First-principles data

Crystal & Symmetry & Method & Result \\
\hline
CrAgCs$_2$Br$_6$ & Fm$\bar{3}$m, cubic & r2SCAN+U+rVV10 & modulus of the bromine nuclear quadrupole coupling e²Qq/h 246 MHz; highest Br NQR frequency 123 MHz \\
SrPtRuO6 & P312 & r²SCAN & mean local plus induced spin moment per Ru atom 1.99 Bohr magnetons \\
SnHgKBr$_5$ & C2/c, monoclinic & r2SCAN+rVV10 & EFG V$_{zz}$ (K) 1.61 ×10²¹ V/m²; asymmetry parameter η of the K EFG tensor 0.01; modulus of the potassium nuclear quadrupole coupling e²Qq/h 2.35 MHz; highest K NQR frequency 1.18 MHz; EFG V$_{zz}$ (Sn) -7.75 ×10²¹ V/m²; asymmetry parameter η of the Sn EFG tensor 0.09 \\
ZrRhIrSn & F-43m & r²SCAN & absorption cross section per unit volume of a small sphere in water from 400 to 700 nm 7.8 μm²/μm³; absorption cross section per unit volume of a small sphere in water from 700 to 1350 nm 7.5 μm²/μm³ \\
Ni$_4$SrP$_3$ & P4/mmm, tetragonal & r²SCAN & orbital-resolved DOS at E$_F$ for Sr 4d (eV⁻¹ per Sr atom) 0.21; orbital-resolved DOS at E$_F$ for Ni 3d (eV⁻¹ per Ni atom) 0.69; orbital-resolved DOS at E$_F$ for P 3p (eV⁻¹ per P atom) 0.46 \\
ScAsS$_3$ & Pnma, orthorhombic & r2SCAN with spin–orbit coupling & spin-splitting energy ΔE (VB) 0.00 meV; linear spin-splitting coefficient for holes 0.00 eV Å; CB spin splitting 0.00 meV; CB spin-splitting coefficient α 0.00 eV Å \\
Ga$_7$Pd$_4$La$_3$ & C2/m, monoclinic & r²SCAN & V/N 19.7 A^3/atom \\
K3NaO(NO2)2 & Immm & HSE & computed E$_g$^dir 1.99 eV; computed E$_{gap}$ with SO coupling 1.99 eV \\